Calculated properties

formula & space group & functional & remark & result \\
\hline
tetragonal zinc gallium selenide & P-42m & WC & - & cell volume per atom 23.5 Å^3/atom \\
cubic VIn$_{3}$Se$_{4}$ & I-43m & TM & - & formation energy from the elements -0.41 eV/atom \\
trigonal Pb$_{2}$Cd$_{4}$SSe$_{5}$ & P3m1 & DFT-PBEsol & doubtful & average electronic part of the relative permittivity 8.013; long-wavelength refractive index n$_{∞}$ averaged over polarisation directions 2.831 \\
tetragonal NiIrSb & P4/nmm & DFT-HSE06 & - & density of states within about 0.2 eV of the Fermi energy 0.092 states/eV per atom \\
Ag2SnGeBr6 & R3 & PET-MAD-S 1.6+D3(BJ) (machine-learned potential) & - & second-order elastic constant C$_{44}$ 3.55 GPa; ν$_{VRH}$ 0.409; polycrystalline longitudinal sound velocity 1.985 km s⁻¹; transverse acoustic velocity v$_{T}$ in polycrystalline form 0.777 km s⁻¹; Θ$_{D}$ (elastic) 83.52 K \\
cubic strontium indate & Fd-3m & HSE06+BSE & - & n$_{BSE}$(589 nm) 2.089 \\
InSb3STe2Se3 & Cm & PET-OMAD-S+D3(BJ) (machine-learned potential) & - & incompressibility 51 GPa \\
monoclinic HgCd$_{2}$MgSeTe$_{3}$ & Cm & DFT-r2SCAN & - & mean Cd–neighbor distance (4 nearest neighbors) 2.788 angstrom; mean Hg–neighbor distance (4 nearest neighbors) 2.805 angstrom \\